Within transition-state theory on optB88-vdW//r2SCAN+rVV10, the reaction OH* + OctPO3H2 → C8H18O3P* + H2O (with further changes of bonds; OctPO3H2 = octylphosphonic acid) on a-HfO2 slab with 6.7 surface OH per nm² (in-plane cell area 2.39 nm², pressure of the gas 10 Pa) (remark: r2SCAN+rVV10 missed its lab check on sticking probabilities; a lower path may exist; no saddle was found; one patch of a glass that a learned potential made; other bonds change too; with estimated vibrations) is found to have a log10(r_net / s⁻¹) per site at 150 °C, competing reactions neglected of 4.3, a log10(r_net / s⁻¹) per site at 250 °C, competing reactions neglected of 4.2, a log10(r_net / s⁻¹) per site at 350 °C, competing reactions neglected of 4.2 and a log10(r_net / s⁻¹) per site at 450 °C, competing reactions neglected of 4.1.
The reaction [C4H9S]* + Hf(NMe2)4 → NMe2* + [C4H9S]Hf(NMe2)3 (Hf(NMe2)4 = tetrakis(dimethylamido)hafnium) at a full inhibitor layer of butanethiol (bound by BuSH → C4H9S* + ½ H2; 5.3 per nm²), less one molecule per cell, on W(110) with a (2×1) array of threefold-coordinated O adatoms at a coverage of 0.5 ML (in-plane cell area 1.70 nm², pressure of the gas 10 Pa) was studied in transition-state theory on optB88-vdW//r2SCAN+rVV10 (remark: not checked against measurements; from a constrained structure, not a true saddle; the final products' energy is unknown; the reference layer relaxed to a lower form; with estimated vibrations), where its log10(r_net / s⁻¹) per site at 150 °C, competing reactions neglected equals -37.6, its log10(r_net / s⁻¹) per site at 250 °C, competing reactions neglected equals -31.8 and its log10(r_net / s⁻¹) per site at 350 °C, competing reactions neglected equals -27.8.